Simulation summary

Task: estimate the transition-state theory on r2SCAN+rVV10 result for the reaction O-[C4H12NSi]* + WF6 → O-WF5* + [C4H12NSi]F at a full inhibitor layer of bis(dimethylamino)dimethylsilane (bound by SiMe2(NMe2)2 + H* → SiC4H12N* + C2H7N; 2.1 per nm²) on amorphous SiO2 with 4.1 OH/nm² (1.45 nm² periodic slab, gas held at 10 Pa) (remark: not checked against measurements; one patch of a glass that a learned potential made; the slab has a lower form; with estimated vibrations).
Answer: log10(net TOF / s⁻¹) at 250 °C, without competing reactions -12.4, log10(net TOF / s⁻¹) at 400 °C, without competing reactions -9.9 and log10(net TOF / s⁻¹) at 550 °C, without competing reactions -8.3